Calculated properties

We ran r2SCAN on orthorhombic perovskite strontium hafnate [Pnma, No. 62] and found that its a-axis length is 5.798 Å, its lattice constant b is 8.164 Å and its cell length c is 5.769 Å. In the lab, it shows a = 4.069 Å (perovskite, on the paper's own axes).
When the (10-10) wurtzite aluminum phosphide surface (16.7 Å thick film) is calculated with LAK (remark: doubtful: it includes the strain energy of another functional's geometry), the surface energy is 0.99 J m-2.
When a Nb_Hf center in D023 hafnium trialuminide (doped with 12.5% niobium) is calculated with revPBE, the density of electronic states g(E) within roughly 0.4 eV on either side of the Fermi level is 0.293 states/eV per atom.
We ran r2SCAN on ordered Sn0.375Si0.25Ge0.375 [Cm, No. 8] and found that its mass per unit volume is 4.936 g/cm^3, its mean nearest-neighbor separation is 2.506 Å, its a-axis length is 15.71 Å, its lattice constant b is 4.177 Å, its cell length c is 7.282 Å and its β (conventional cell) is 117.4 deg.
When Ge2AsP [Cm] is calculated with PBE+D3, the calculated Eg (direct) is 0.384 eV.
We ran PW91 on the (11-20) ordered Mg0.5Zn0.5Te surface [R3m, No. 160] (11.0 Å thick film) and found that its CBM depth below vacuum is 3.52 eV.
When the (11-20) surface of WSiC2 [R3m] (7.7 Å film) is calculated with PBEsol, the work function Φ is 4.70 eV.
When the (001) scheelite-type zirconium germanate surface (8.0 Å thick film) is calculated with PBE, the ionization potential (IP) is 7.49 eV.
When RuCo3Al4 [P4/mmm, No. 123] is calculated with PBE (remark: doubtful: it includes the strain energy of another functional's geometry), the E_f is -0.54 eV/atom.
We ran rVV10 on a freestanding sheet of Al3BN4 (remark: doubtful: it includes the strain energy of another functional's geometry) and found that its E_f is -0.84 eV/atom.
When Cd2ZnCuGe2O8 [Pm, No. 6] is calculated with PBEsol, the mass per unit volume is 6.815 g/cm^3, the mean nearest-neighbor separation is 1.979 Å, the a-axis length is 5.597 Å, the lattice constant b is 2.936 Å, the cell length c is 9.298 Å and the β (conventional cell) is 90.21 deg.
When Te substituting for Sb (site 6 of 7) in In5Ga2Sb7 [R3m] (4.76% Te) is calculated with PBEsol, the a-axis length is 4.542 Å, the cell length c is 78.15 Å, the ⟨d⟩ from the doped site to its 4 NNs is 2.913 Å and the ΔV_atom/V_atom is 0.820 %.